First-principles data

Q: What does r2SCAN molecular dynamics give for the recoil ejection of HfCl from the surface of m-HfO2(-111) surface, modified from bare by replacing O with 2 Cl (1.5 nm⁻²) (one trajectory at a recoil energy of 24.13 eV, collective outward-normal kick to HfCl including bridging ligands, 6 Hf-O, 1 Hf-Cl and 1 Cl-Hf surface bonds, Hf 2.49 Å below the highest atom, 1.31 nm² cell, 0 K, departing species defined as the kicked atoms and any ligands hanging on them, excluding any that split off)?
A: The greatest force pulling the departing fragment back is 5.65 eV/Å and the rise of the departing fragment at the maximum attractive force is 0.68 angstrom.

Task: estimate the r2SCAN molecular dynamics result for the recoil ejection of Br from the surface of Br/Al(110) at a coverage of 4.4 atoms/nm² (kick along the outward normal to the Br atom, which has 1 Br-Al bond to the surface and is outermost, 0.90 nm² cell at 0 K, one trajectory after a recoil of 3.873 eV, the departing fragment being the kicked atoms with any ligands that hung on them, less any that have broken away).
Answer: greatest force pulling the departing fragment back 2.02 eV/Å and rise of the departing fragment at the maximum attractive force 2.07 angstrom